DFT results

At the r²SCAN+rVV10 on rev-vdW-DF2 geometries level, an ordered monolayer of the thiol C12H26S (R-SH → RS* + ½ H2, R = dodecyl) on Rh(111) (clean surface) (remark: this kind of calculation missed its lab check) shows a packing density with the lowest energy per molecule (out of 4.02, 4.6 and 5.36) of 4.02 molecules/nm².
According to optB88-vdW on rev-vdW-DF2 geometries, an ordered monolayer of the amine C18H39N (R-NH2 → RNH2*, R = octadecyl) on clean (0001) facet of α-phase Al$_2$O$_3$ (remark: this kind of calculation missed its lab check) has a packing density with the lowest energy per molecule (out of 2.56, 3.41 and 5.11) of 2.56 molecules/nm².
At the BEEF-vdW on rev-vdW-DF2 geometries level, an ordered monolayer of the phosphonic acid C2H7O3P (R-PO(OH)2 → RPO3H* + H*, R = ethyl, H* on a surface anion) on clean monoclinic ZrO$_2$($\bar{1}$11) (remark: this kind of calculation missed its lab check; at one density or more, a proton has passed between the heads, so the equation gives their average form; at one density or more, protons moved, so the layer isn't quite the equation's product) shows a packing density with the lowest energy per molecule (out of 2.25 and 4.51) of 2.25 molecules/nm².
At the BEEF-vdW on rev-vdW-DF2 geometries level, an ordered monolayer of the thiol C7H8S (R-SH → RS* + ½ H2, R = benzyl) on Ru(0001) (clean surface) (remark: this kind of calculation missed its lab check) shows a packing density with the lowest energy per molecule (out of 3.17, 3.97 and 4.54) of 3.17 molecules/nm².
At the rev-vdW-DF2 level, an ordered monolayer of the carboxylic acid C9H18O2 (R-COOH → RCOO* + ½ H2, R = octyl) on bare W(110) (remark: this kind of calculation missed its lab check; at one density or more, a carboxylate has bent over, and binds through its carbon too) shows a packing density with the lowest energy per molecule (out of 3.54, 4.04 and 4.72) of 3.54 molecules/nm².
At the r²SCAN+rVV10 on rev-vdW-DF2 geometries level, an ordered monolayer of the amine C18H39N (R-NH2 → RNH2*, R = octadecyl) on clean Cu$_2$O(111) surface (remark: this kind of calculation missed its lab check; a non-stoichiometric surface may be more stable; at one density or more, not every molecule is bonded to the surface; at one density or more, includes a rearrangement of the surface) shows a packing density with the lowest energy per molecule (out of 3.23 and 4.84) of 3.23 molecules/nm².
At the BEEF-vdW on rev-vdW-DF2 geometries level, an ordered monolayer of the amine C18H39N (R-NH2 → RNH2*, R = octadecyl) on bare Co(0001) (remark: this kind of calculation missed its lab check) shows a packing density with the lowest energy per molecule (out of 3.81, 4.76 and 5.44) of 4.76 molecules/nm².
At the optB88-vdW on rev-vdW-DF2 geometries level, an ordered monolayer of the thiol C11H22S (R-SH → RS* + H*, R = undec-10-enyl, H* on a surface anion) on clean monoclinic HfO$_2$($\bar{1}$11) (remark: this kind of calculation missed its lab check; at one density or more, protons moved, so the layer isn't quite the equation's product) shows a packing density with the lowest energy per molecule (out of 2.29 and 4.58) of 2.29 molecules/nm².
At the BEEF-vdW on rev-vdW-DF2 geometries level, an ordered monolayer of the thiol C6H5F9S (R-SH → RS* + ½ H2, R = 1H,1H,2H,2H-perfluorohexyl) on Mo(110) (clean surface) (remark: this kind of calculation missed its lab check) shows a packing density with the lowest energy per molecule (out of 2.38, 2.86 and 3.58) of 2.86 molecules/nm².
At the rev-vdW-DF2 level, an ordered monolayer of the thiol C2H6S (R-SH → RS* + H*, R = ethyl, H* on a surface anion) on bare anatase TiO2(101) (remark: this kind of calculation missed its lab check; at one density or more, protons moved, so the layer isn't quite the equation's product) shows a packing density with the lowest energy per molecule (out of 2.58, 3.45 and 5.17) of 2.58 molecules/nm².
At the BEEF-vdW on rev-vdW-DF2 geometries level, an ordered monolayer of the thiol C4H10S (R-SH → RS* + H*, R = butyl, H* on a surface anion) on bare wurtzite ZnO(10-10) (remark: this kind of calculation missed its lab check) shows a packing density with the lowest energy per molecule (out of 2.98, 3.98 and 4.47) of 3.98 molecules/nm².
At the optB88-vdW on rev-vdW-DF2 geometries level, an ordered monolayer of the carboxylic acid C19H38O2 (R-COOH → RCOO* + H*, R = octadecyl, H* on a surface anion) on bare monoclinic WO3(001) (remark: this kind of calculation missed its lab check; at one density or more, protons moved, so the layer isn't quite the equation's product) shows a packing density with the lowest energy per molecule (out of 1.84 and 3.69) of 3.69 molecules/nm².
According to rev-vdW-DF2, an ordered monolayer of the thiol C11H24OS (R-SH → RS* + ½ H2, R = 11-hydroxyundecyl) on Cu(100) (clean surface) (remark: this kind of calculation missed its lab check; without the metal adatoms that real thiolates bind) has a packing density with the lowest energy per molecule (out of 3.94, 4.51 and 5.26) of 3.94 molecules/nm².
According to r²SCAN+rVV10 on rev-vdW-DF2 geometries, an ordered monolayer of the phosphonic acid C8H19O3P (R-PO(OH)2 → RPO3H* + ½ H2, R = octyl) on clean TiN(100) surface (remark: this kind of calculation missed its lab check) has a packing density with the lowest energy per molecule (out of 3.2, 3.74 and 4.48) of 4.48 molecules/nm².
According to BEEF-vdW on rev-vdW-DF2 geometries, an ordered monolayer of the thiol C12H26S (R-SH → RS* + ½ H2, R = dodecyl) on Au(111) (clean surface) (remark: this kind of calculation missed its lab check; without the metal adatoms that real thiolates bind; without the herringbone reconstruction) has a packing density with the lowest energy per molecule (out of 3.92, 4.58 and 5.49) of 4.58 molecules/nm².